Compound & Space group & System & Method & Result & experiment \\
\hline
tetragonal Hg2GeSe4 & I-42m & - & MS0 & onset of strong absorption (10 per μm) 1.949 eV; reflectance at 589 nm 32.10 %; refractive index at 589 nm 3.495; extinction coefficient at 589 nm 0.619; refractive index at 193 nm 1.974; extinction coefficient at 193 nm 1.537 & - \\
monoclinic AlWO4 & C2/m & - & HSE06 & onset of strong absorption (10 per μm) 4.411 eV; reflectance at 589 nm 17.21 %; refractive index at 589 nm 2.418; extinction coefficient at 589 nm 0.000; refractive index at 193 nm 1.408; extinction coefficient at 193 nm 1.364 & - \\
monoclinic Hf2Ag4Se5S & Pm & - & r²SCAN & onset of strong absorption (10 per μm) 1.994 eV; reflectance at 589 nm 32.52 %; refractive index at 589 nm 3.538; extinction coefficient at 589 nm 0.615; refractive index at 193 nm 1.961; extinction coefficient at 193 nm 1.544 & - \\
orthorhombic ZnPd3O6 & Cmmm & - & PBEsol & onset of strong absorption (10 per μm) 1.319 eV; reflectance at 589 nm 47.35 %; refractive index at 589 nm 3.717; extinction coefficient at 589 nm 2.447; refractive index at 193 nm 1.366; extinction coefficient at 193 nm 1.640 & - \\
orthorhombic ZrSeTe & I212121 & - & HSE06 & onset of strong absorption (10 per μm) 2.341 eV; reflectance at 589 nm 26.21 %; refractive index at 589 nm 3.094; extinction coefficient at 589 nm 0.116; refractive index at 193 nm 1.428; extinction coefficient at 193 nm 1.297 & - \\
cubic HfO2 & Pa-3 & constrained to the PtO2 lattice & evGW@r2SCAN & onset of strong absorption (10 per μm) 7.529 eV; reflectance at 589 nm 12.12 %; refractive index at 589 nm 2.068; extinction coefficient at 589 nm 0.000; refractive index at 193 nm 2.458; extinction coefficient at 193 nm 0.000 & unstrained HfO2 (phase not stated): refractive index = 1.95 (infrared) \\
cubic CsSbN2 & Fd-3m & - & HSE06 & onset of strong absorption (10 per μm) 3.211 eV; reflectance at 589 nm 15.38 %; refractive index at 193 nm 1.985; extinction coefficient at 193 nm 0.627 & - \\
trigonal MgGeF6 & P-31c & constrained to the MgTiF6 lattice & HSE06 & onset of strong absorption (10 per μm) 8.992 eV; reflectance at 589 nm 2.380 %; refractive index at 589 nm 1.365; extinction coefficient at 589 nm 0.000; refractive index at 193 nm 1.427; extinction coefficient at 193 nm 0.000 & - \\
monoclinic CrNa3H6 & C2/m & biaxially strained by -1.5% in the (001) plane, cell otherwise fixed & HSE06 & onset of strong absorption (10 per μm) 5.353 eV; reflectance at 589 nm 8.019 %; refractive index at 589 nm 1.790; extinction coefficient at 589 nm 0.000; refractive index at 193 nm 2.086; extinction coefficient at 193 nm 1.217 & - \\
cubic As4GeS8 & F-43m & P = 3 GPa & HSE06 & onset of strong absorption (10 per μm) 2.340 eV; reflectance at 589 nm 35.09 %; refractive index at 589 nm 3.905; extinction coefficient at 589 nm 0.068; refractive index at 193 nm 1.819; extinction coefficient at 193 nm 2.154 & - \\
cubic NO2 & - & - & rev-vdW-DF2 & onset of strong absorption (10 per μm) 3.553 eV; reflectance at 589 nm 12.56 %; refractive index at 589 nm 2.098; extinction coefficient at 589 nm 0.000; refractive index at 193 nm 0.395; extinction coefficient at 193 nm 1.280 & - \\
tetragonal Al2Ga2NAs3 & P-4m2 & under biaxial strain of +1.5% in the (001) plane & GAM & onset of strong absorption (10 per μm) 1.619 eV; reflectance at 589 nm 30.88 %; refractive index at 589 nm 3.319; extinction coefficient at 589 nm 0.744; refractive index at 193 nm 1.377; extinction coefficient at 193 nm 2.592 & - \\
monoclinic Ca5B3O9F & Cm & +6.75% [100]/[010] shear strain & HSEsol & onset of strong absorption (10 per μm) 7.726 eV; reflectance at 589 nm 6.000 %; refractive index at 589 nm 1.649; extinction coefficient at 589 nm 0.000; refractive index at 193 nm 1.878; extinction coefficient at 193 nm 0.002 & - \\
orthorhombic FeLu3O6 & Cmc21 & - & r²SCAN & onset of strong absorption (10 per μm) 3.379 eV; reflectance at 589 nm 14.49 %; refractive index at 589 nm 2.229; extinction coefficient at 589 nm 0.000; refractive index at 193 nm 2.332; extinction coefficient at 193 nm 0.657 & - \\
monoclinic AuCl3 & P21/c & +4.5% [001]/[010] shear strain & mBJ & onset of strong absorption (10 per μm) 2.287 eV; reflectance at 589 nm 20.62 %; refractive index at 589 nm 2.653; extinction coefficient at 589 nm 0.153; refractive index at 193 nm 1.488; extinction coefficient at 193 nm 0.156 & - \\
monoclinic Cu2BeGeS4 & C2 & - & B3PW91 & onset of strong absorption (10 per μm) 3.314 eV; reflectance at 589 nm 21.25 %; refractive index at 589 nm 2.710; extinction coefficient at 589 nm 0.000; refractive index at 193 nm 2.782; extinction coefficient at 193 nm 1.080 & - \\